{"formula": "Mn2FeAs", "sg": "F-43m, #216", "xc": "LDA", "remark": "doubtful: it includes the strain energy of another functional's geometry", "formation energy [eV per atom]": -0.1}
{"formula": "Cd7SnS2Se6", "sg": "P1, #1", "case": "neutral missing cadmium atom (site 5 of 7), 32-atom cell, from the pure elements", "xc": "vdW-DF2", "remark": "doubtful: it includes the strain energy of another functional's geometry", "formation energy [eV]": 0.8}